DFT results

triclinic C<sub>2</sub>INO [P-1] by TASK (remark: doubtful) → mean electron effective mass 6.33 electron masses
orthorhombic NbTaCo [Imma] by MACE-MPA-0 (machine-learned potential) → volume 16 Å³ per atom
V2Ru3Zn [P4/mmm], -2.4% uniaxial strain along [001], other dimensions held by DFT (r2SCAN) (remark: without LO-TO splitting) → highest zone-center phonon frequency 328 cm⁻¹
Hf2TaNb5S12 [P1] by DFT (PBEsol) → shear modulus (Hill average) 46.02 GPa, Young's modulus (Hill average) 112.4 GPa, highest zone-centre vibration of the computed cell 426.2 cm⁻¹, Poisson's ratio (Hill average) 0.221, longitudinal speed of sound in a polycrystal 4.762 km/s, transverse speed of sound in a polycrystal 2.850 km/s
monoclinic C<sub>2</sub>F<sub>4</sub>S<sub>2</sub> [P2<sub>1</sub>/c] by evGW0@r2SCAN → calculated band gap 6.7 eV
trigonal HfV<sub>3</sub>Ga<sub>2</sub>C<sub>2</sub> [P3m1] by DFT (PBEsol) → elastic constant C33 299.0 GPa, elastic constant C44 133.5 GPa, Poisson's ratio (Hill average) 0.225, longitudinal speed of sound in a polycrystal 6.415 km/s, transverse speed of sound in a polycrystal 3.823 km/s, elastic Debye temperature 541.0 K
orthorhombic ScNiCu [Imma] by DFT (PBEsol) → bulk modulus 141 GPa
orthorhombic InGaAlP<sub>3</sub> [C222<sub>1</sub>] by DFT (r2SCAN) (remark: without LO-TO splitting) → highest zone-center phonon frequency 431 cm⁻¹